Computed values

an O vacancy with added Cl near the interface of SiO2 on Si(001) (model 2) (0.8 Å into the Si from interface 1) was studied in HSE06 (remark: one site in one model; the passivant doesn't stay bonded at the defect; its rebonding leaves an atom further out short of a bond; its depth differs with its charge; this method missed its lab check), where its isotropic 29Si hyperfine splitting constant of the atom bearing the most spin density, in the 0 charge state equals -323.8 MHz. the solution-phase oxidation by HO₂⁻ of the Si–Si linkage in SiH(SiH₃)₂–SiH₃ (a cluster mimicking silicon, with water as solvent) (6 further explicit waters, etchant at 1 mol/L, multistep oxidation) was studied in ωB97M-V/SMD//B3LYP-D4 (remark: this method missed its lab check; the change with temperature is unreliable), where its largest free energy barrier at 80 °C measured from the reactants or any preceding minimum equals 70.6 kJ mol⁻¹ and its log10(k_Eyring/s⁻¹) per bond at 80 °C with 1 mol/L etchant equals 2.4. The reaction Mg-O + HCl → Mg-Cl + H-O of one molecule with one Mg-O bond in MgSiO₃ in the amorphous state (at one 1.91 Å bond picked for a low transition state, with the attacked Mg bonded to 5 O, and the leaving O to 1 Si and 2 Mg at angles of 88° and 170° to the bond) was studied in PBE0-D3(BJ) on r²SCAN+rVV10 geometries (remark: a learned potential made the glass), where its theoretical supercell bandgap at the Γ point prior to insertion of the molecule equals 6.18 eV. Within PBEsol on r²SCAN+rVV10 geometries, a Pca2_1 ZrO₂ (101) slab in vacuum (8 cation layers) (polar axis c, with 1 HF taken up on each face per 37 Å² cell) (remark: not checked against measurements; includes the effect of the field from its faces' net charge; the bare film is only metastable; it may have no barrier to the lower form; only metastable) is found to have a [E(slab + n HF) − E(bare slab) − n E(HF)]/n of -2.583 eV. The reaction Si-H* + InEt3 → Si-InEt2* + C2H6 (ligand exchange on a hydrogen-ended surface) on H/Si(100)-(2×1) with one H at each end of every dimer (1.18 nm² cell) was studied in RPBE//r²SCAN+rVV10 (remark: not checked against measurements), where its reactant Ead (negative for exothermic adsorption) equals 0.43 eV, its E(separated products) − E(separated reactants) equals -0.84 eV, its E_rxn at the preferred site among those considered (non-interacting reactants to non-interacting products) equals -0.77 eV, its reaction energy ΔEr before product desorption, referenced to the separated reactants equals -0.49 eV and its ΔE for desorption of the volatile product equals -0.35 eV. Within LC-ωPBE-D3(BJ)/SMD//B3LYP-D4, the aqueous cleavage of the Si-Si bond of SiH(OSiH3)2-SiH3 (a cluster model of silicon's native oxide) by water (helped by NH3) (3 further explicit waters, etchant at 1 mol/L, associative path) (remark: this method missed its lab check) is found to have a largest free energy barrier at 25 °C measured from the reactants or any preceding minimum of 61.5 kJ mol⁻¹ and a log10(k_Eyring/s⁻¹) per bond at 25 °C with 1 mol/L etchant of 2.0. Within G0W0@ωB97X-D3(BJ)//ωB97X-D3(BJ), gaseous Ge(hmds)2 (name: bis(bis(trimethylsilyl)amido)germanium) (remark: not checked against measurements) is found to have a binding energy of occupied level 19 counted down from the HOMO, degenerate levels counted once of 21.8 eV, a binding energy of occupied level 20 counted down from the HOMO, degenerate levels counted once of 22.5 eV, a binding energy of occupied level 21 counted down from the HOMO, degenerate levels counted once of 22.8 eV, a binding energy of occupied level 22 counted down from the HOMO, degenerate levels counted once of 24.5 eV and a binding energy of occupied level 23 counted down from the HOMO, degenerate levels counted once of 25.0 eV. initially bare Rh(100), after adsorbing 3.5 I per nm² (1.15 nm² cell) was studied in RPBE//r²SCAN+rVV10 (remark: r2SCAN+rVV10 missed its lab check on level shifts; r2SCAN+rVV10's magnetism here may be an artefact), where its WF equals 4.04 eV and its work function change relative to the unmodified surface equals -0.89 eV. Within HSE06, the Al_Si–V_O center in zircon-type hafnium(IV) silicate (charge 0, spin 1/2, about Cs symmetry, nucleus: Hf with 8 O at 2.11 to 2.28 Å, 3.63 Å from the atom with the most spin) (remark: the isotropic part lacks core polarization) is found to have a ¹⁷⁷Hf principal hyperfine coupling constant (smallest in magnitude) of 21.9 MHz, a principal component of A(¹⁷⁷Hf) with the second-largest magnitude of 21.9 MHz and a hafnium-177 hyperfine interaction tensor eigenvalue farthest from zero of 26.1 MHz. The Al_Zr–Hᵢ center in ordered Hf₀.₅Zr₀.₅O₂ in Pc (polar orthorhombic phase, Hf and Zr in alternate (001) planes, charge -1, spin 1/2, about C1 symmetry, nucleus: Zr with 7 O at 2.09 to 2.48 Å, with the most spin) was studied in DD-PBE0 on HSE06 geometries (remark: hardly checked against measurements for such a metal; this charge is never the stable one; the orbital term is left out, and may be large; the isotropic part lacks core polarization), where its ⁹¹Zr dipolar hyperfine term T (A∥ = a_iso + 2T) equals -13.0 MHz. Within DD-PBE0 on HSE06 geometries, the Y_Al–Y_Al center in α-aluminum(III) oxide (charge +2, spin 1, about C1 symmetry, nucleus: Y with 8 O at 2.07 to 2.99 Å, part of the defect, 4.27 Å from the atom with the most spin) (remark: the isotropic part lacks core polarization) is found to have a ⁸⁹Y isotropic hyperfine coupling constant of -10.2 MHz and an anisotropic ⁸⁹Y hyperfine parameter b (A∥ = a + 2b) of -1.80 MHz. Within r²SCAN+rVV10, antipolar orthorhombic (Pbca) Hf₀.₅Zr₀.₅O₂ co-doped with 3.12 cat.% La and 3.12 cat.% P (stress-free, one quasi-random Hf15Zr15LaPO64 cell) (remark: not checked against measurements) is found to have a shortest pseudocubic lattice parameter of 5.030 Å, a bpc (apc ≤ bpc ≤ cpc) of 5.105 Å and a longest edge of the pseudocubic cell of 5.270 Å. Within r²SCAN with HSE06 band edges, Agᵢ in cubic ordered Ga₀.₂₅Al₀.₇₅P in P4̄3m (an ordered alloy, in the growth that favours it most, with chemical potentials relative to the elements of 0 eV for Ag) (remark: a lower state may be missing; the defect may not keep this charge in a larger cell; not checked against measurements) is found to have a ΔEf(q = +2) with the Fermi energy at the VBM of 1.88 eV. V_B in zinc blende boron nitride (net spin 2 μB at charge +1 and 3 μB at charge 0, in a metastable form at charge +1) was studied in r²SCAN (remark: may be a broken-symmetry spin state; one charge would lose its carrier to a band; such values missed their lab check), where its emission linewidth at 0 K for electron capture by the +1 charge state equals 0.43 eV. the reaction Mo(CH2CHCH2)Cp(CO)2* → Mo(CH2CCH2)Cp(CO)2* + H* on Mo(111) was studied in rev-vdW-DF2 (remark: the barrier may be far too high, as the path may not begin at the reactant's lowest pose), where its r(C···H) of the scissile bond in the transition structure equals 1.63 Å, its imaginary frequency of the transition state (magnitude, rigid slab) equals 553 cm-1, its net atomic Bader charges summed over the adsorbate in the transition state equals -2.85 e and its zero-point vibrational energy correction to the forward reaction barrier equals -0.13 eV. Tc_Ti in rutile titanium(IV) oxide in P4₂/mnm (charge +1, spin 1, about C2 symmetry, nucleus: Ti with 6 O at 1.91 to 2.07 Å, 3.63 Å from the atom with the most spin, mean of 2 alike) was studied in r²SCAN on HSE06 geometries, where its site spin magnetisation (Voronoi-cell integration) equals 0.015 electrons. A free-standing 0.61 nm diameter [110] nanowire of Ni in Fm-3m (7 atoms per repeat, 300 K, current along the wire) was studied in RPBE on rescaled PBEsol geometries (remark: not checked against measurements), where its conductance in the ballistic limit (Fermi energy shifted by -0.2 eV) equals 7.03 G₀, its conductance in the ballistic limit (Fermi energy shifted by -0.1 eV) equals 7.05 G₀, its conductance in the ballistic limit (Fermi energy shifted by +0.1 eV) equals 7.91 G₀ and its conductance in the ballistic limit (Fermi energy shifted by +0.2 eV) equals 6.67 G₀. Within r²SCAN with semicore states, an O atom (bonded to 2 Ga and 1 Zn at 1.83 to 2.05 Å) (the lower in coupling of 2 such) in amorphous GaZnO_x (Ga/Zn = 1/1) (defect-free, quenched sample 5) (remark: such values missed their lab check; a learned potential made the glass) is found to have a ¹⁷O C_Q of 5.81 MHz. Within LAK on r²SCAN geometries, an O atom (bonded to 3 In; 2.64 Å from the defect) at interstitial H (charge +1; as a hydroxyl; nearest metals Ga at 2.5 Å, In at 2.6 Å, In at 2.9 Å, In at 3.0 Å and In at 3.1 Å) in amorphous InGaO_x (In/Ga = 3/1) (remark: such values missed their lab check; a learned potential made the glass) is found to have a ¹⁷O C_Q of 6.01 MHz. The ligand transfer F* + CH3COOH → CH3COO* + HF, which hands CH3COO to a top Si atom (originally bonded to 3 O and 1 F) on α-cristobalite SiO₂(101) at a surface fluorine density of 4.9 nm⁻² (1.63 nm² cell) was studied in transition-state theory on RPBE//r²SCAN+rVV10 (remark: r2SCAN+rVV10 missed its lab check on barriers), where its log10(rate/s⁻¹) per free site, from the gas at 1 Torr and 150 °C equals -13.6, its log10(rate/s⁻¹) per free site, from the gas at 1 Torr and 250 °C equals -10.9 and its log10(rate/s⁻¹) per free site, from the gas at 1 Torr and 350 °C equals -9.1. Within HSE06 on r²SCAN geometries, an O atom (bonded to 2 Ga and 1 Zn; 3.71 Å from the defect) at an O vacancy holding two H (charge +2; as one H on metal and a hydroxyl; the missing O was bonded to 1 In, 1 Ga and 1 Zn; nearest metals Ga at 2.0 Å, In at 2.2 Å, Zn at 2.2 Å, Ga at 3.2 Å and Ga at 3.8 Å) in a-In–Ga–Zn–O with cation ratio In:Ga:Zn = 1:4:1 (remark: such values missed their lab check; a learned potential made the glass) is found to have a ¹⁷O C_Q of 5.37 MHz. Within r²SCAN+rVV10, SiMe3(NMe2) adsorbed on bare Ge(111), with adatoms and rest atoms (2×2) (coverage 0.60 per nm², intact) is found to have a shortest N(adsorbate)-Ge(surface) bond length of 2.23 Å, a largest change in Si-N bond length on adsorption of 0.083 Å, a largest change in C-N bond length on adsorption of 0.028 Å and a largest change in Si-C bond length on adsorption of -0.020 Å. the aqueous cleavage of the Si-Si bond of SiF3-SiF3 (a cluster model of silicon) by OH⁻ (3 further explicit waters, etchant at 1 mol/L, associative path) was studied in ωB97M-V/C-PCM//B3LYP-D4 (remark: this method missed its lab check; the change with temperature is unreliable), where its log10(k_Eyring/s⁻¹) per bond at 80 °C with 1 mol/L etchant equals 4.7. An O atom (bonded to 1 In, 1 Ga and 2 Zn; to 1 In, 1 Ga and 1 Zn without the defect; 3.96 Å from the defect) at interstitial H (charge +1; as a hydroxyl; nearest metals Ga at 2.3 Å, In at 2.6 Å, In at 2.7 Å, In at 2.9 Å and In at 2.9 Å) in a-In–Ga–Zn–O with cation ratio In:Ga:Zn = 2:3:1 was studied in HSE06 on r²SCAN geometries (remark: such values missed their lab check; a learned potential made the glass), where its ¹⁷O C_Q equals -2.51 MHz. Within harmonic transition-state theory on rev-vdW-DF2, the surface step CH₃CH* → CH₃* + CH* on Al-terminated ZrAl₃(110) with the D0₂₃ structure (remark: this method missed its lab check on barriers) is found to have a log₁₀ of the forward rate constant kf (s⁻¹) at 200 °C of -5.5, a log₁₀ of the forward rate constant kf (s⁻¹) at 300 °C of -2.3, a log₁₀ of the forward rate constant kf (s⁻¹) at 400 °C of 0.1 and a lg(k_rev/s⁻¹) at 300 °C, site-normalised, unit coverages of -2.4. Within r²SCAN molecular dynamics, the recoil ejection of Cl from the surface of pristine GaAs(110) after an uptake of 1.5 Cl atoms nm⁻² (kick along the outward normal to the Cl atom, which has 1 Cl-Ga bond to the surface and is outermost, 1.35 nm² cell at 0 K, one trajectory after a recoil of 4.538 eV) is found to have a maximum force opposing ejection of the Cl atom of 2.02 eV/Å, a height of the Cl atom above its initial position when the force peaks of 0.77 Å, an angle between the flight direction and the surface normal as the Cl comes clear of 25 °, a lateral kinetic energy of the Cl atom as it clears the surface of 0.13 eV, a slab kinetic energy as the Cl atom clears the surface of 0.10 eV and a greatest atomic displacement in the substrate at the instant the recoiling Cl escapes of 0.42 Å. Within r²SCAN, the In_Hf–Si_Hf center in m-hafnium(IV) oxide (in its lowest form at each charge) (remark: not checked against measurements) is found to have a lowest diagonal component of the elastic dipole tensor in its principal axes, for charge state -1 and a Fermi level at the valence band edge (positive if it swells the crystal) of -13.2 eV, an elastic dipole P_mid (intermediate eigenvalue, positive for outward expansion of the crystal), charge -1, EF = VBM of 7.3 eV and a maximum eigenvalue of the elastic dipole tensor Pij for q = -1 and EF = E_VBM (positive = expansive) of 12.7 eV. the reaction Ru(CH3)Cp(CO)2* + O* → Ru(cyclo[CCHCHCHCH])(CH3)(CO)2* + OH* on Ru(0001) was studied in harmonic transition-state theory on RPBE//rev-vdW-DF2 (remark: a ligand is bound by another atom than usual; an adsorbate's ring lies on the surface, and has nearly left its metal), where its lg(k_rev/s⁻¹) at 300 °C, site-normalised, unit coverages equals -3.5. Within PBEsol, the band of the antisymmetric Al-N stretch of N bonded to two Al and two C (mixed with the skeletal bend at N bonded to two Al and two C; one mode per cell) at the reacting site after the step SiMe3* → SiMe2* + Me* (earlier: SiMe3(NMe2) dissociates at its bond to NMe2) on bare Al(111) (1.1 nm² cell) (remark: the product may have lower forms) is found to have an average length of the bonds undergoing the stretching vibration of 2.008 Å. a ferroelectric o-phase (Pca21) ZrO₂ (001) layer between two grounded N-terminated TiN (111) contacts (8 cation planes thick, rock-salt TiN strained to fit the film, abrupt single-domain model, polarization counted from cubic fluorite) was studied in PBEsol with a finer k-mesh on r²SCAN+rVV10 geometries (remark: the same calculation in HSE06 missed its lab check; an electrode reconstructed), where its electron Schottky barrier height with polarization pointing away from the interface equals 2.08 eV, its electron injection barrier at the electrode to which the polarization points equals 3.60 eV, its EF − EV at the interface that the polarisation points away from equals 1.81 eV and its hole barrier Φh at the interface with positive bound polarization charge equals 0.28 eV. A C atom (bonded to 3 H and C; C-C 1.54 Å) of intact adsorbed AlEt3 on β-Si3N4(0001) with 6.0 OH and 6.0 NH per nm² (coverage 0.67 per nm²) was studied in r²SCAN on r²SCAN+rVV10 geometries (remark: the surface is metastable, as it has a lower form), where its Bader charge on C in the ground state equals 0.05 e, its Bader charge on core-ionised C, counting the hole's positive charge equals -1.06 e and its increase in the adsorbate's Bader electron population with the core hole (an overestimate of the charge transfer) equals 0.05. Within HSE06-D3(BJ) on r²SCAN+rVV10 geometries, a parallel bilayer of CdI2-type CaCl2 in AbC CaB stacking (sites lettered from the bottom, anions in capitals) (remark: not checked against measurements; sensitive to the layer spacing, which this method didn't relax) is found to have a total energy relative to the AbC AbC-stacked bilayer of 81.89 meV per unit cell.